Calculated properties

Experimentally, SiO2 (amorphous) has an electron mass of 0.5 m_e (film, tunnelling effective mass, thermally grown thin oxide, Fowler-Nordheim tunnelling). Calculations on beta-tridymite silicon dioxide (-1.2% strain applied along the [11-20] axis) with DFT (r2SCAN) yield an electron effective mass m* of 0.61 mₑ. With DFT (PBEsol), we obtain for Ca6O8Zr [Fm-3m, #225] an electron effective mass m* of 0.71 mₑ. With r2SCAN+D3(BJ), we obtain for S4Se4SiSn3 [P-3m1, #164] an electron effective mass m* of 0.47 mₑ. With DFT (PBEsol), we obtain for LuNbO6Pb2 [P4/mmm, #123] (remark: doubtful) an electron effective mass m* of 0.46 mₑ. With DFT (PBEsol), we obtain for MgSSeZn [P3m1, #156] ((0001)-plane biaxial strain: +3%) an electron effective mass m* of 0.16 mₑ. With DFT (PBE), we obtain for HfZr2O6 [P-3m1] (at 2 GPa) an electron effective mass m* of 0.91 mₑ. With DFT (r2SCAN), we obtain for NaFeBr4 [P4/mmm] (remark: doubtful) an electron effective mass m* of 2.43 mₑ. With DFT (r2SCAN), we obtain for titanium orthosilicate [Pmn21, #31] an electron effective mass m* of 1.24 mₑ. Calculations on a two-dimensional structure of Ge3Se4Sn with DFT (PBE) yield an electron effective mass m* of 0.22 mₑ. Calculations on Ge2HfO8Zr [I-4, #82] (+1% strain applied along the [110] axis) with DFT (PBE) (remark: doubtful) yield an electron effective mass m* of 0.80 mₑ. Calculations on BiO4Se2Y3 [Amm2, #38] ((010)-plane biaxial strain: -1%) with r2SCAN+rVV10 yield an electron effective mass m* of 0.89 mₑ. Calculations on Mg2Pb2Se3Te [P3m1, #156] with DFT (PBE) yield an electron effective mass m* of 0.67 mₑ. With DFT (PBE), we obtain for HfTiSi2O8 [I-4m2] (+2.4% biaxial strain in the (001) plane) (remark: doubtful: the k-points may have missed a band edge, or a crossing of bands) an electron effective mass m* of 4.03 mₑ. Calculations on O6ScSr2Ta [C2/c, #15] with DFT (PBEsol) yield an electron effective mass m* of 0.67 mₑ. Calculations on a two-dimensional structure of bismuth trichloride (uniaxially strained in-plane by -1.6%, normal to a shortest lattice vector) with revPBE yield an electron effective mass m* of 0.82 mₑ. Calculations on magnesium silicon nitride [P3m1, #156] (lattice fixed to that of MgGeN2) with DFT-LDA yield an electron effective mass m* of 0.26 mₑ.